First-principles data

formula	symmetry	theory	remark	result
C5HfSi4	P3m1	SCAN+rVV10	-	hole effective mass (harmonic mean over directions) 0.672 m0
AgKO2S2Zn3	Cm	LDA	doubtful	hole effective mass (harmonic mean over directions) 1.702 m0
Cl2HTl	R-3m	BEEF-vdW	-	hole effective mass (harmonic mean over directions) 3.058 m0; elastic modulus C11 11.26 GPa; elastic modulus C12 8.98 GPa; elastic modulus C13 10.44 GPa; elastic modulus C33 19.20 GPa
BaF6Te	C2/m	r2SCAN	doubtful	hole effective mass (harmonic mean over directions) 1.093 m0
Br6KNaSn2	R3	LAK	-	hole effective mass (harmonic mean over directions) 0.629 m0
In2Ga3P3O3	Pmm2	r2SCAN	-	hole effective mass (harmonic mean over directions) 0.281 m0
AlAuHg2S4	I-42m	r2SCAN	doubtful: the gap is so narrow that the bands may be inverted	hole effective mass (harmonic mean over directions) 0.866 m0
HgMg2Se4Zn	I-42m	LDA	-	hole effective mass (harmonic mean over directions) 0.269 m0; Hill-averaged shear modulus G_H 15.00 GPa; VRH Young's modulus 41.51 GPa; elastic modulus C11 76.45 GPa; elastic modulus C12 58.29 GPa
CdTe3Zn2	Cmc2_1	LDA	-	hole effective mass (harmonic mean over directions) 0.204 m0
In2SbPS6	Pmn21	PBEsol	-	hole effective mass (harmonic mean over directions) 1.055 m0
Al2P2SSe5	Cm	HLE16	doubtful	hole effective mass (harmonic mean over directions) 0.687 m0
AgAlTe2	P-4m2	r2SCAN	-	hole effective mass (harmonic mean over directions) 0.290 m0; Hill-averaged shear modulus G_H 16.92 GPa; VRH Young's modulus 45.43 GPa; elastic modulus C11 78.60 GPa; elastic modulus C12 25.22 GPa
FrInTe2	P63/mmc	LDA	-	hole effective mass (harmonic mean over directions) 0.439 m0; Hill-averaged shear modulus G_H 13.22 GPa; VRH Young's modulus 34.90 GPa; elastic modulus C11 46.18 GPa; elastic modulus C12 25.40 GPa
Pb3Se2Te4Zn3	P1	LDA	-	hole effective mass (harmonic mean over directions) 0.325 m0
barium metaphosphate (BaP2O6)	P-31m	r2SCAN+D4	doubtful	hole effective mass (harmonic mean over directions) 7.868 m0
BrClHNa	Cm	PBEsol	-	hole effective mass (harmonic mean over directions) 1.923 m0; Hill-averaged shear modulus G_H 3.01 GPa; VRH Young's modulus 8.39 GPa; Voigt-Reuss-Hill Poisson ratio ν_VRH 0.394; polycrystalline longitudinal elastic wave velocity v_l 2.756 km s⁻¹
Zn2GeSiSb3As	P1	r2SCAN	-	hole effective mass (harmonic mean over directions) 0.092 m0; frequency of the highest optical mode at Γ in the computed cell 352.3 cm⁻¹; ΔE_mix vs. I-4 Zn2GeSiAs4 and I-4 Zn2GeSiSb4 14.93 meV atom⁻¹
CsIrO2	P-3m1	r2SCAN+D3(BJ)-ATM	doubtful	hole effective mass (harmonic mean over directions) 1.521 m0
Al2Se2Te	I4_1md	r2SCAN	-	hole effective mass (harmonic mean over directions) 1.593 m0
In2Al4P5As	P3m1	TASK	-	hole effective mass (harmonic mean over directions) 0.389 m0
Be3Hg2S6Zn	P3m1	r2SCAN	-	hole effective mass (harmonic mean over directions) 0.603 m0
BiCsHY	P3m1	r2SCAN+D3(BJ)-ATM	doubtful	hole effective mass (harmonic mean over directions) 1.169 m0
K2CdGeSe4	I-4	r2SCAN+SOC	-	hole effective mass (harmonic mean over directions) 0.702 m0
AgNa2O4P	I-42m	r2SCAN+D3(BJ)-ATM	-	hole effective mass (harmonic mean over directions) 1.712 m0